Calculated properties

Calculations on the surface reaction CH₂CHCH₂* + O* ⟶ CH₂CCH₂* + OH* on the Mo(111) slab with r2SCAN+rVV10//rev-vdW-DF2 (remark: the same calculation in rev-vdW-DF2 missed its lab check) yield a barrier height from the separately adsorbed reactants of 1.25 eV.
Calculations on the conversion of adsorbed RhF₆ and adsorbed AlCl₂ into adsorbed RhF₅ and adsorbed AlCl₂F on Al/Rh-terminated RhAl(110) with optB88-vdW//rev-vdW-DF2 (remark: the same calculation in rev-vdW-DF2 missed its lab check; only an estimate, as no saddle converged; the top lies below the separated reactants or products) yield a barrier height from the separately adsorbed reactants of -1.38 eV.
Calculations on the reaction TiI4* + Si* → TiI3* + SiI* on Si-terminated C49-TiSi2(021) (axes a < c < b) with r2SCAN+rVV10//rev-vdW-DF2 (remark: the same calculation in rev-vdW-DF2 missed its lab check; the surface itself rearranges) yield a barrier height from the separately adsorbed reactants of 0.42 eV.
Calculations on the elementary step NH₃(ads) + F(ads) → NH₂(ads) + HF(ads) on the Si-terminated (10-12) surface of TaSi₂ with r2SCAN+rVV10//rev-vdW-DF2 (remark: the same calculation in rev-vdW-DF2 missed its lab check; the saddle is mainly another motion than the bond's breaking) yield a barrier height from the separately adsorbed reactants of 1.33 eV.